compound	symmetry	method	ΔH_f [eV atom⁻¹]
alpha-CaAlF5	C2/c	r²SCAN	-4.03
SrPdIn	Pnma	r²SCAN	-0.72
La2SiO4Te	Pbcm	r²SCAN	-3.24
IrCa2H6	P-3m1	r²SCAN	-0.58